First-principles data

r²SCAN+U run on Cu3Al2W2O12 in No. 201 finished: energy of formation = -2.06 eV/atom